atomic N adsorbed on Si(100)-(2×1), with one OH and one H on each dimer, and every OH on the same side of the row, coverage 0.85 per nm² by r2SCAN+rVV10 (remark: the gap nearly closes, so it's sensitive to the cell and method; a bond of the surface opens) → adsorption-induced deformation energy of the surface 1.17 eV, ΔE_int of the deformed adsorbate and slab -6.12 eV, nonlocal dispersion component of E_ads -0.08 eV, change in zero-point energy upon adsorption 0.10 eV, highest adsorbate harmonic frequency 1119 cm⁻¹
monoclinic InAl7N8 (space group Cm), substitutional gold impurity at the aluminum site (AuAl), alloy with ordered site occupancy, 4b crystallographic site with 4 adjacent nitrogen atoms, 1.90 Å away on average by DFT (r2SCAN) (remark: the spin is unsure) → no. of unpaired electrons for defect charge +2 2, no. of unpaired electrons for defect charge -1 1, no. of unpaired electrons for defect charge -2 0.0, Au site-projected magnetic moment inside the PAW augmentation sphere, defect charge +2 0.46 μ_B, Au site-projected magnetic moment inside the PAW augmentation sphere, defect charge -1 0.30 μ_B
hydroxylated α-cristobalite SiO2(101) with 4.9 single silanols per nm², reaction O-SiMe3* + H2O2 → O-SiMe2(OMe)* + H2O (oxidant's insertion; following O-H* + SiMe3(NMe2) → O-SiMe3* + HNMe2; the grafted Si is bonded to one O of the surface), 1.63 nm² surface cell by r2SCAN+rVV10 → lower bound on the imaginary vibrational wavenumber of the transition state 358 cm⁻¹
reaction Ir(Me-amd)* → Ir* + Me-amd* on Si-terminated IrSi(011) (axes b < a < c), Me-amd: N,N'-dimethylacetamidinate by rev-vdW-DF2 → transition-state Ir–N bond length for the bond being broken 3.33 Å, abs(ν_imag) at the TS, rigid slab 73 cm⁻¹, Q_ads^TS (Bader, net) -1.50 e, zero-point vibrational energy correction to the forward reaction barrier -0.02 eV
lone Ru adatom at an A step (square microfacet) of Ru(0001), with Mg at every third step-edge site by DFT-PBEsol (remark: the same calculation in r2SCAN+rVV10 missed its lab check on metal adatoms; the adatom is metastable, as it's lower once it enters or rearranges the surface; the added element's arrangement is assumed) → adatom adsorption energy at the lower step edge, referenced to the isolated atom (negative if bound) -7.446 eV
Mo self-diffusion along the coincidence interface of Mo(110) with Ta-terminated WC-type TaN(0001), 15:14 coincidence cell, rotation angle 0.4°, TaN strained by 1.4% and -0.7% by RPBE (remark: the same calculation in r2SCAN missed its lab check; an idealized interface) → migration activation energy of Mo monovacancies along [-111] 1.25 eV, migration activation energy of Mo monovacancies along [1-12] 0.98 eV
the aqueous reaction H2O + Si(OH)3(SiH2OH) → SiH3(OH) + Si(OH)4, undissociated molecules at 1 mol/L in pure water, no explicit solvent by ωB97M-V/C-PCM//B3LYP-D4 (remark: checked against only a few measurements) → reaction Gibbs energy ΔrG at 25 °C -142.7 kJ mol⁻¹
a single Cu adatom on Ta(110) with Sn in a quarter of its top layer by transition-state theory on PBEsol with r2SCAN+rVV10's prefactor (remark: not checked against measurements; the added element's arrangement is assumed) → jump rate per path along the easiest diffusion direction at 25 °C 0.22 s⁻¹, jump rate per path along the easiest diffusion direction at 100 °C 88 s⁻¹, jump rate per path along the easiest diffusion direction at 250 °C 82000 s⁻¹, jump rate per path along the easiest diffusion direction at 400 °C 3.7e+06 s⁻¹
2×1-reconstructed Si0.5Ge0.5(100) surface, one H per dimer atom, etch step (*Ge)2(*SiH)GeH + H2O(g) → (*Ge)(*SiH)GeH(OH) + *GeH (H2O breaking the Ge-Ge back bond), 1.22 nm² surface cell by r2SCAN+rVV10 (remark: this method missed its lab check on barriers; one random arrangement of the alloy) → intrinsic barrier from the adsorbed state 1.67 eV, transition-state energy relative to the separated reactants 1.42 eV, activation barrier in the reverse direction 0.74 eV, highest overall barrier between any state and a later state on the energy profile 1.67 eV
zinc-blende BP (space group F-43m), Hf on B's site, charge +1, Hf relaxed off the site, no free-carrier scattering, 1e20 defects/cm³ by PBEsol (partly with r2SCAN force constants) + T-matrix and Boltzmann transport (remark: the same calculation in r2SCAN missed its lab check on dopants that give free carriers; from a small supercell, whose images affect the defect strongly) → loss of lattice thermal conductivity (LTC) at 300 K 81 %, additional thermal resistivity at 300 K 8.3 m K/kW
CHCHCHCHC* dissociation into CHCHCHC* and CH* on Rh(111) by r2SCAN+rVV10//rev-vdW-DF2 (remark: the same calculation in rev-vdW-DF2 missed its lab check; the slab's lower magnetic state isn't used) → activation energy from the adsorbed reactant 1.19 eV
surface reaction Si2H6(ads) + Cl(ads) → SiH3SiH2(ads) + HCl(ads) on Ni/Si-terminated NiSi(111) by harmonic transition-state theory on r2SCAN+rVV10//rev-vdW-DF2 (remark: the same calculation in rev-vdW-DF2 missed its lab check on barriers) → log₁₀(k1/s⁻¹), forward step, per site with θ = 1 for each adsorbed reactant, T = 200 °C -0.9, log₁₀(k1/s⁻¹), forward step, per site with θ = 1 for each adsorbed reactant, T = 300 °C 1.7, log₁₀(k1/s⁻¹), forward step, per site with θ = 1 for each adsorbed reactant, T = 400 °C 3.5, log10 of the reverse rate coefficient in s⁻¹ per surface site at 300 °C, for unit coverages of the reacting species 6.8
adsorbed MoI2 + adsorbed H → adsorbed MoI + adsorbed HI on Si-terminated tetragonal MoSi2(112) by rev-vdW-DF2 (remark: the saddle has no imaginary mode on a rigid slab) → transition-state Mo–I bond length for the bond being broken 4.85 Å, I-H bond length in the transition state (forming bond) 1.71 Å, Q_ads^TS (Bader, net) -0.12 e, zero-point vibrational energy correction to the forward reaction barrier -0.07 eV
CH4 adsorbed on the Ir(211) surface by optB88-vdW//rev-vdW-DF2 (remark: the same calculation in rev-vdW-DF2 missed its lab check) → energy of adsorption (negative = exothermic) -0.22 eV
Mo(110)-(2×1) with 0.5 ML of O in threefold hollow sites, N atom (bonded to 2 C and Si) of intact adsorbed SiH3(NiPr2), adsorbed at an areal density of 0.89/nm² by RPBE ΔSCF on r2SCAN+rVV10 geometries (remark: its lab check passed, but had no case like this; at best metastable, as a reacted form is lower; the hole is probably overscreened in this small cell) → N 1s core-electron binding energy (CEBE) from EF on a scale anchored to one measured line 398.33 eV
amorphous Al2O3 surface with OH at an areal density of 7.2 nm⁻², surface O atom (bonded to 3 Al; accepting an H bond from O; 2.9 Å below the adsorbate-free surface's top heavy atom) beside intact adsorbed WOCl4, adsorbed at an areal density of 0.90/nm² by r2SCAN on r2SCAN+rVV10 geometries (remark: one small patch, and a learned potential made the glass; the surface is metastable, as it has a lower form; a bond of the surface opens) → net Bader charge of the oxygen atom in the ground state -1.64 e, Bader charge on core-ionised O, counting the hole's positive charge -0.94 e